Simulation summary

C10H12I4N2Pb in P21/c, No. 14 | r2SCAN+rVV10 | E_form -0.20 eV/atom